First-principles data

According to PBEsol, the band of the rock of CH3 bonded to Si (mixed with the antisymmetric Si-C stretch of CH3 bonded to Si; the 3rd highest in wavenumber of 3 such; 2 modes per cell) at the reacting site after the step O-H* + SiMe3(NMe2) → O-SiMe3* + HNMe2 on SiO₂(101) (α-cristobalite) terminated by 2.4 OH and 2.4 trimethylsilyloxy groups per nm² (1.6 nm² supercell) (remark: not checked against measurements; one of several forms of this termination; the product may have lower forms; less sure, as it couples to atoms that were held; rough, from few k-points) has an absolute IR intensity A per cell (E ∥ surface, both directions summed) of 31 km/mol.
According to PBEsol, the band of the wag of NH2 bonded to Si (2 modes per cell) at the reacting site before the step N-H* + Hf(NEtMe)4 → N-Hf(NEtMe)3* + HNEtMe on Si(100)-(2×1):H,NH₂ (one of each per dimer, NH₂ at the same end of every dimer in a row) (1.2 nm² supercell) (remark: not checked against measurements) has an out-of-plane IR intensity per cell of 98 km/mol.
At the rev-vdW-DF2 level, the band of the symmetric N-H stretch of weakly hydrogen-bonded NH2 bonded to Hf and Si (one mode per cell) at the reacting site after the step N-H* + Hf(NMe2)4 → N-Hf(NMe2)3* + HNMe2 on β-Si₃N₄(0001) with NH₂ and NH coverages of 6.0 and 6.0 nm⁻² (1.5 nm² supercell) (remark: not checked against measurements; the product may have lower forms) shows an out-of-plane IR intensity per cell of 0.0 km/mol.
At the PBEsol level, the band of the Ga-O stretch of O bonded to Ga and Si (one mode per cell) at the reacting site after the step O-SiH3* + H2O → O-SiH2(OH)* + H2 (earlier: SiH3(NiPr2) binds at O-H and loses NiPr2 as HNiPr2) on amorphous InGaZnO4 with 6.9 OH per nm² (1.2 nm² cell) (remark: not checked against measurements; one small patch, and a learned potential made the glass; the product may have lower forms; rough, from few k-points) shows an absolute IR intensity A per cell (E ∥ surface, both directions summed) of 28 km/mol.